Simulation summary

F-loss channel forming CFBr2⁻ in DEA to gaseous CF2Br2 / r2SCAN-D4//ωB97X-D3(BJ) (remark: not checked against measurements) / thermodynamic threshold energy at 0 K: 2.43 eV
the gas-phase dissociative ionization e⁻ + LuBr3 → LuBr2 + Br⁺ + 2 e⁻ / ωB97M-V//ωB97X-D3(BJ) (remark: not checked against measurements) / thermodynamic threshold energy at 0 K: 16.22 eV
dipolar dissociation (DD) channel e⁻ + IrF2 → F⁻ + [IrF]⁺ + e⁻ (gas phase) / ωB97M-V//ωB97X-D3(BJ) (remark: not checked against measurements) / thermodynamic threshold energy at 0 K: 10.92 eV
reaction BCl3(OH2)(g) + e⁻ → BCl2(OH2)⁻(g, weakly bound fragment complex) + Cl(g) / CCSD(T)//ωB97X-D3(BJ) (remark: not checked against measurements) / thermodynamic threshold energy at 0 K: 3.27 eV
electron-impact dissociative attachment of PdOBr gas forming PdBr and O⁻ / CCSD(T)//ωB97X-D3(BJ) (remark: not checked against measurements) / thermodynamic threshold energy at 0 K: 1.13 eV
gas-phase dissociative electron attachment e⁻ + Se(NMe2) → Se⁻ + NMe2 / r2SCAN-D4//ωB97X-D3(BJ) (remark: not checked against measurements) / thermodynamic threshold energy at 0 K: 0.41 eV
gas-phase ion-pair formation e⁻ + HfCp2(OH) → HfCp2⁺ + OH⁻ + e⁻ / ωB97M-V//ωB97X-D3(BJ) (remark: not checked against measurements) / thermodynamic threshold energy at 0 K: 9.09 eV
gas-phase dissociative ionization e⁻ + GeCl2(NEtMe) → GeCl(NEtMe)⁺ + Cl + 2 e⁻ / B2GP-PLYP-D3(BJ)//ωB97X-D3(BJ) (remark: not checked against measurements) / thermodynamic threshold energy at 0 K: 10.27 eV
the gas-phase dissociative ionization e⁻ + SiF3(NEtMe) → SiF2(NEtMe)⁺ + F + 2 e⁻ / r2SCAN-D4//ωB97X-D3(BJ) (remark: not checked against measurements) / thermodynamic threshold energy at 0 K: 13.93 eV
gas-phase dissociative ionization e⁻ + InMe(OSiMe3) → In(OSiMe3)⁺ + CH3 + 2 e⁻ / ωB97M-V//ωB97X-D3(BJ) (remark: not checked against measurements) / thermodynamic threshold energy at 0 K: 9.07 eV
gas-phase ion-pair formation e⁻ + HfCl4(PMe3) → HfCl4⁻ + PMe3⁺ + e⁻ / ωB97M-V//ωB97X-D3(BJ) (remark: not checked against measurements) / thermodynamic threshold energy at 0 K: 7.66 eV
S⁻ + Sn channel in DEA to gaseous SnS / CCSD(T)//ωB97X-D3(BJ) (remark: not checked against measurements; an atom's spin-orbit lowering may be too small) / thermodynamic threshold energy at 0 K: 2.79 eV
gas-phase ion-pair formation e⁻ + Ga(iPr)2 → Ga(iPr)⁺ + iPr⁻ + e⁻ / PBE0-D3(BJ)//ωB97X-D3(BJ) (remark: not checked against measurements) / thermodynamic threshold energy at 0 K: 8.40 eV
electron-impact dissociative attachment of AuF3 gas forming AuF2 and F⁻ / PBE0-D3(BJ)//ωB97X-D3(BJ) (remark: not checked against measurements) / thermodynamic threshold energy at 0 K: -1.53 eV
gas-phase dissociative electron attachment e⁻ + C6H5Br → Ph⁻ + Br, parent molecule: bromobenzene / B2GP-PLYP-D3(BJ)//ωB97X-D3(BJ) (remark: not checked against measurements) / thermodynamic threshold energy at 0 K: 2.44 eV
gas-phase dissociative ionization e⁻ + GeHMe2 → GeHMe + CH3⁺ + 2 e⁻ / r2SCAN-D4//ωB97X-D3(BJ) (remark: not checked against measurements) / thermodynamic threshold energy at 0 K: 12.28 eV
gas-phase dissociative ionization e⁻ + GeMe(NH2)2 → GeMe(NH2)⁺ + NH2 + 2 e⁻ / ωB97M-V//ωB97X-D3(BJ) (remark: not checked against measurements) / thermodynamic threshold energy at 0 K: 9.99 eV
gas-phase dissociative electron attachment e⁻ + Et2O → CH3CH2OCH2CH2 + H⁻, parent molecule: diethyl ether / CCSD(T)//ωB97X-D3(BJ) (remark: not checked against measurements) / thermodynamic threshold energy at 0 K: 3.61 eV
dissociative electron attachment to gas-phase In(OH)2 forming OH⁻ and In(OH) / PBE0-D3(BJ)//ωB97X-D3(BJ) (remark: not checked against measurements) / thermodynamic threshold energy at 0 K: 0.14 eV
dipolar dissociation (DD) channel e⁻ + RuF2(CO) → F⁻ + [RuF(CO)]⁺ + e⁻ (gas phase) / r2SCAN-D4//ωB97X-D3(BJ) (remark: not checked against measurements; a ground state's spin is unsure) / thermodynamic threshold energy at 0 K: 9.97 eV
the gas-phase dissociative electron attachment e⁻ + TeMeCl → TeMe + Cl⁻ / CCSD(T)//ωB97X-D3(BJ) (remark: not checked against measurements) / thermodynamic threshold energy at 0 K: -0.94 eV
gas-phase dissociative electron attachment e⁻ + Hf(SiMe3)Cl3 → Hf(SiMe3)Cl2 + Cl⁻ / PBE0-D3(BJ)//ωB97X-D3(BJ) (remark: not checked against measurements) / thermodynamic threshold energy at 0 K: 1.97 eV
electron-impact dissociative attachment of CF2BrI gas forming CF2Br and I⁻ / PBE0-D3(BJ)//ωB97X-D3(BJ) (remark: not checked against measurements) / thermodynamic threshold energy at 0 K: -0.98 eV
H-loss channel forming CHCl⁻ in DEA to gaseous CH2Cl / ωB97M-V//ωB97X-D3(BJ) (remark: not checked against measurements) / thermodynamic threshold energy at 0 K: 3.13 eV
the gas-phase ion-pair formation e⁻ + LaOCl → LaO⁺ + Cl⁻ + e⁻ / B2GP-PLYP-D3(BJ)//ωB97X-D3(BJ) (remark: not checked against measurements) / thermodynamic threshold energy at 0 K: 6.68 eV
I-loss channel forming Ru(CO)2⁻ in DEA to gaseous RuI(CO)2 / ωB97M-V//ωB97X-D3(BJ) (remark: not checked against measurements) / thermodynamic threshold energy at 0 K: 1.63 eV
gas-phase dissociative electron attachment e⁻ + ZnMe(OSiH3) → Zn(OSiH3)⁻ + CH3 / PBE0-D3(BJ)//ωB97X-D3(BJ) (remark: not checked against measurements) / thermodynamic threshold energy at 0 K: 1.15 eV
dipolar dissociation (DD) channel e⁻ + BF2Br → F⁻ + [BFBr]⁺ + e⁻ (gas phase) / PBE0-D3(BJ)//ωB97X-D3(BJ) (remark: not checked against measurements) / thermodynamic threshold energy at 0 K: 11.57 eV
dissociative ionization of gaseous ZnBrI into ZnI + Br⁺ + 2 e⁻ by electron impact / r2SCAN-D4//ωB97X-D3(BJ) (remark: not checked against measurements) / thermodynamic threshold energy at 0 K: 15.61 eV
the gas-phase dissociative electron attachment e⁻ + CF3CH2CH3 → CF3CH2 + CH3⁻, parent molecule: 1,1,1-trifluoropropane / PBE0-D3(BJ)//ωB97X-D3(BJ) (remark: not checked against measurements) / thermodynamic threshold energy at 0 K: 3.95 eV
gas-phase dissociative ionization e⁻ + ReMe4 → ReMe3⁺ + CH3 + 2 e⁻ / PBE0-D3(BJ)//ωB97X-D3(BJ) (remark: not checked against measurements) / thermodynamic threshold energy at 0 K: 9.08 eV
gas-phase ion-pair formation e⁻ + V(OMe)4 → V(OMe)3⁺ + OCH3⁻ + e⁻ / PBE0-D3(BJ)//ωB97X-D3(BJ) (remark: not checked against measurements) / thermodynamic threshold energy at 0 K: 8.57 eV